Computed values

formula & symmetry & case & method & remark & average volume per atom [Å³ per atom] \\
\hline
CuCaSbTe3 & P2_1/m & - & MACE-MPA-0 (machine-learned potential) & doubtful: it relaxed to a cell whose proportions differ from the given one's by over 8% & 30.3 \\
C16Co3CrNO14 & P2_1/m & at 2 GPa & r2SCAN+rVV10 & - & 13.3 \\
PbPtMgLi & F-43m & - & rMS-RPBEl & - & 18.0 \\
ordered Al0.25In0.75Se & P1 & - & PET-MAD-S 1.6+D3(BJ) (machine-learned potential) & - & 28.0 \\
SnCuU & P6_3/mmc & +2% biaxial strain in the (0001) plane & r2SCAN meta-GGA & - & 20.6 \\
LaNiO2 & P4/mmm & - & DFT-LDA & - & 12.4 \\
Mn2Pu & Fd-3m & - & DFT (PBEsol) & - & 12.9 \\
Mn2RuBi3O9 & C2/m & - & PET-OMat-S (machine-learned potential) & - & 13.1 \\
Zn6Hg2S6TeSe & Imm2 & +1.6% biaxial strain in the (001) plane & DFT (PBEsol) & - & 22.3 \\
MgCdSn2O6 & R3 & - & r2SCAN meta-GGA & - & 12.1 \\
ZrAu4 & I4/m & +2% biaxial strain in the (001) plane & r2SCAN+SOC & - & 18.0 \\
Bi6S2Te7 & C2/m & -1.5% biaxial strain in the (100) plane & PET-MAD-S 1.6+D3(BJ) (machine-learned potential) & - & 32.5 \\
InPt9TiHf & I4/mmm & - & DFT (PBEsol) & - & 15.5 \\
C4H4I2ZnN2 & Imma & at 3 GPa & PET-OMat-S+D3(BJ) (machine-learned potential) & - & 12.8 \\
InCuAu2 & I4/mmm & - & SevenNet-l3i5 (machine-learned potential) & - & 17.6 \\
In4Ag4S6TeSe & P1 & - & PET-MAD-S 1.6 (machine-learned potential) & - & 25.9 \\